Simulation summary

PBEsol predicts that V₄ZnCuC₂ (space group P6̄m2) has a volume of 11 Å³ per atom.